Calculated properties

Compound; Symmetry; System; Method; Remark; Result
Si on Ga's site with added H near the interface of Al2O3 on cation-terminated In0.5Ga0.5As(001); -; 3.7 Å below interface 1 on the In₀.₅Ga₀.₅As side, top Al₂O₃/cation-terminated In₀.₅Ga₀.₅As(001) interface; TASK; "one site in one model; a metastable level in HSE06; the passivant doesn't stay bonded at the defect; includes a wider rearrangement of the stack; the same calculation in HSE06 missed its lab check"; E_t − E_v (+2/+1), In₀.₅Ga₀.₅As 0.80 eV
Pca2₁ ZrO₂ with La on 3.12% and V on 3.12% of the cation sites; -; no applied stress, one quasirandom Zr₃₀LaVO₆₄ supercell, single-domain homogeneous reversal by way of the T phase (P4_2/nmc); HSE06 on r²SCAN+rVV10 geometries; -; computed band-gap energy (at the transition state) 3.64 eV
substitutional Ni on Mo sites at the MoSi₂(110)/TiN(111) interface (tetragonal MoSi₂, Ti-terminated TiN); -; one solute atom per 0.71 nm², with TiN strained 0.9% and 0.6% to fit a 4:9 surface-cell match at 0.1° rotation; DFT-r2SCAN; "this method missed its lab check; an idealized interface, with no sites tried inside the TiN; the conductor would break within itself first"; "Rice-Wang change in cleavage work per impurity atom (negative when embrittling), impurity left on the MoSi₂ side of the cleaved interface -0.58 eV; areal change in work of separation caused by the solute (negative if embrittling), solute on the MoSi₂ fracture surface -0.13 J/m²"
the reaction Co(acac)2(g) + 2 SiH3CH3(g) → CoSi2(s) + 8/5 CH2CCCCH2(g) + 4 CO(g) + 49/5 H2(g); -; acac: acetylacetonate; RPBE//rev-vdW-DF2; this method missed its lab check, putting depositions too far uphill; "ZPE-uncorrected reaction energy (electronic energies only) 10.98 eV; free energy change of the reaction at 200 °C, 1 bar of each gas 1.08 eV; free energy change of the reaction at 300 °C, 1 bar of each gas -0.58 eV; free energy change of the reaction at 400 °C, 1 bar of each gas -2.27 eV"
tetragonal perovskite barium titanate; -; Er atom occupying a Ti lattice site, μ_Er = 0 eV and μ_Ti = 0 eV, referenced to the elements; r²SCAN with HSE06 band edges; "the perfect host is probably unstable at 0 K; the guest's 4f shell is frozen; not checked against measurements"; "charge-state +1 formation energy (E_F at the VB maximum) 2.17 eV; charge-state -1 formation energy (E_F at the VB maximum) 2.66 eV; defect formation energy with E_F halfway between the VBM and CBM 1.01 eV"
antipolar orthorhombic (Pbca) Hf₀.₂₅Zr₀.₇₅O₂ doped with 3.12 cat.% Ge; -; fully relaxed, single Zr₂₄Hf₇GeO₆₄ SQS; DFT (LDA); not checked against measurements; relative energy (polar Pca2_1 phase = 0) -3.5 meV per formula unit
indium gallium oxide (amorphous, 1 In per 5 Ga); -; Ga atom (bonded to 5 O at 1.85 to 2.10 Å), no defects, quench #6; r²SCAN with semicore states; "such values missed their lab check; a learned potential made the glass"; ⁷¹Ga C_Q -22.0 MHz
alpha-germanium; -; Ge vacancy next to a F interstitial, minimum-energy configuration at every charge state; DFT-HSE06; it may have changed its form; defect level (+1/0) above E_v with -2% biaxial strain in the (001) plane, in the energetically preferred orientation 0.062 eV
CH₃CHCH₂* on TiSi₂(131) (C54 phase, Si/Ti termination, cell with a < b < c); -; -; optB88-vdW//rev-vdW-DF2; the same calculation in rev-vdW-DF2 missed its lab check; "adsorption energy E_ads (negative = bound) -1.27 eV; E_form using CH₄ gas and H₂ gas as references 1.53 eV"
amorphous Ga-Zn oxide (Ga:Zn = 5:1); -; "O atom (bonded to 3 Ga; to 4 Ga without the defect; 2.45 Å from the defect) at an O vacancy (charge 0; the missing O was bonded to 3 Ga; nearest metals Ga at 1.4 Å, Ga at 1.6 Å, Ga at 2.0 Å, Ga at 2.8 Å and Zn at 3.1 Å)"; DFT-r2SCAN; "such values missed their lab check; a learned potential made the glass"; "¹⁷O quadrupole coupling C_Q (eQV_zz/h) 4.69 MHz; η_Q 0.53"
O₃(ads) → O₂(ads) + O(ads) on Ru(101̄5) with 2.2 nm⁻² of preadsorbed trimethylenemethane; -; 1.35 nm² cell, tmm: trimethylenemethane; harmonic transition-state theory on optB88-vdW//rev-vdW-DF2; "the same calculation in rev-vdW-DF2 missed its lab check on clean surfaces' barriers; the layer rearranges into a lower form than its reference; an adsorbed state may be short-lived; it may split as it lands; the layer has a lower arrangement that the search missed; the layer rearranges into a higher form than its reference, and a lower one may exist; the search may have missed a lower arrangement of the layer; the barrier may be far too high, as the top wasn't joined to the reactant; no saddle, as the path falls straight to the products; further bonds break past the saddle"; common logarithm of the rate constant of the back reaction in s⁻¹ per site, at 300 °C and unit coverages -23.0
amorphous In-Ga-Zn oxide (In:Ga:Zn = 5:1:6); -; "Zn atom (bonded to 5 O; to 4 O without the defect; 2.34 Å from the defect) at an O vacancy with one H 3.7 Å away (charge -1; as H on metal; the missing O was bonded to 2 In and 2 Zn; the metals nearest to the vacant site are Zn at 1.8 Å, In at 2.0 Å, Zn at 2.3 Å, In at 2.7 Å and In at 3.4 Å)"; LAK on r²SCAN geometries; "such values missed their lab check; a learned potential made the glass; it may ionize in a larger cell; metals trap two of the electrons, and in HSE06 such forms are almost never as stable as charge +1"; ⁶⁷Zn quadrupolar coupling constant C_Q 34.3 MHz
an SnS-type monolayer of Pb2SSe (Pb and S above, Pb and Se below); -; in a form with the polar displacement along the diagonal, on its own relaxed lattice; r²SCAN+rVV10; not checked against measurements; energy difference ΔE relative to the polar phase 0.56 meV per 4-atom cell
4H-silicon carbide; -; Sc atom occupying a Si lattice site next to a H interstitial, 4H polytype, charge 0, on the Si site with 4 C at 1.88 to 1.89 Å, atom: Sc with 4 C at 2.10 to 2.16 Å, part of the defect; r²SCAN ΔSCF; such values missed their lab check, which had only other elements; "Sc 2p BE shift referenced to the scandium-on-silicon defect with charge -1 1.07 eV; initial-state Sc 2p binding-energy shift with respect to the Sc_Si defect with charge -1 1.11 eV; final-state contribution to the Sc 2p core-level shift relative to Sc on the Si site in charge state -1 -0.04 eV"
one Cl atom on defective freestanding ML h-BN (single V_N); -; incident from below and resting where it lands, relaxed defect with inequivalent faces; HSE06-D3(BJ) on r²SCAN+rVV10 geometries; -; computed E_g at Γ (71-atom periodic sheet) 5.02 eV
the reaction Ti(CH3)Cp2* → TiCp2* + CH3* on N/Ti-terminated TiN(100); -; -; r²SCAN+rVV10//rev-vdW-DF2; "the same calculation in rev-vdW-DF2 missed its lab check; the barrier may be far too high, as the path may not begin at the reactant's lowest pose"; activation energy (E_a) relative to the adsorbed reactant state 1.33 eV
dissociation of adsorbed SiHCl₃ into adsorbed SiCl₃ and adsorbed H on Si-terminated MnP-type RhSi(011) (axes b < a < c) precovered with 12.6 Si atoms/nm²; -; surface cell area 1.58 nm²; RPBE//rev-vdW-DF2; the search may have missed a lower arrangement of the layer; transition-state energy relative to the gas-phase reactant 0.75 eV
hexagonal titanium; P6₃/mmc, no. 194; unsupported Ø 1.16 nm nanowire with [21̄1̄0] axial orientation, made, 18 atoms per unit cell; PBEsol on rescaled r²SCAN geometries; "this method missed its lab check on elements' work functions; partly reconstructed from the ideal cut"; workfunction ϕ 3.76 eV
polar orthorhombic (Pca21) ZrO2 with La on 6.25% of the cation sites and W on 3.12% of the cation sites; -; stress-free, one quasi-random Zr29La2WO64 cell, lowest unconstrained path found for polarization reversal in 32 formula units; HSE06 on r²SCAN+rVV10 geometries; -; computed band-gap energy (at the transition state) 4.49 eV
gas-phase dissociative ionization e⁻ + CoCl₂(thf) → CoCl(thf) + Cl⁺ + 2 e⁻; -; thf: tetrahydrofuran; B2GP-PLYP-D3(BJ)//ωB97X-D3(BJ); "not checked against measurements; spin-contaminated"; thermochemical threshold at 0 K 16.57 eV
amorphous In-Ga-Zn-O (In:Ga:Zn = 4:2:3); -; "Ga atom (bonded to 4 O; 2.50 Å from the defect) at an O vacancy with one H 2.7 Å away (charge -1; as H on metal; the missing O was bonded to 1 In, 1 Ga and 1 Zn; the metals nearest to the vacant site are Zn at 1.8 Å, In at 1.8 Å, In at 2.8 Å, In at 2.9 Å and Ga at 3.1 Å)"; HSE06 on r²SCAN geometries; "such values missed their lab check; a learned potential made the glass; metals trap two of the electrons, and in HSE06 such forms are almost never as stable as charge +1; the sign means little, as η is near 1"; ⁷¹Ga C_Q 15.2 MHz
monoclinic hafnium oxide; P2₁/c, no. 14; Sn atom occupying a Hf lattice site next to a Sn atom occupying a Hf lattice site, charge +1, spin 1/2, about C1 symmetry, nucleus: O with 2 Sn at 2.05 to 2.10 Å and 1 Hf at 2.10 Å, 2.7 Å from the atom with the most spin; PBEsol on HSE06 geometries; the sign means little, as η is near 1; C_Q(¹⁷O) 2.58 MHz
adsorbed Cl atom on Si-terminated tetragonal MoSi₂(112) in the presence of preadsorbed Br (6.5 atoms nm⁻²); -; surface cell area 1.24 nm²; r²SCAN+rVV10//rev-vdW-DF2; "the same calculation in rev-vdW-DF2 missed its lab check on clean surfaces; the surface itself rearranges; the layer has a lower arrangement that the search missed"; "adsorption energy E_ads (negative = bound) -3.26 eV; change in adsorption energy relative to the clean surface (positive = weaker binding) 0.62 eV"
3-atom Sn cluster on the Ir(111) surface; -; without surface reaction; r²SCAN+rVV10; this method missed its lab check; relative energy of the upright or heaped isomer with respect to the flat-lying isomer 2.55 eV